Computed values

According to DFT (r2SCAN), LaAuAl<sub>6</sub> (P4/mmm) has an electronic DOS in a window of about ±0.2 eV centered on the Fermi energy of 0.263 states/eV per atom.

According to HSE12, Na<sub>2</sub>PdPtP<sub>2</sub>S<sub>8</sub> (Fmmm) has an orientationally averaged effective hole mass (harmonic average) of 1.456 m_0 and a mixing enthalpy with respect to I4/mcm NaPdPS<sub>4</sub> and I4/mcm NaPtPS<sub>4</sub> of -0.178 meV per atom.

According to DFT (r2SCAN), orthorhombic KCN (Pmmn) (+4.5% shear strain between [001] and [100]) has a ⟨d<sub>NN</sub>⟩ of 1.730 Å, a minimum first-shell coordination distance d<sub>min</sub> of C of 1.169 Å and a longest C–X distance (X = first-shell neighbor) of 1.169 Å.

At the hybrid DFT (HSE06) level, AlBNP (Pmc2<sub>1</sub>) (+1% biaxial strain in the (001) plane) shows a calculated bandgap of 1.61 eV.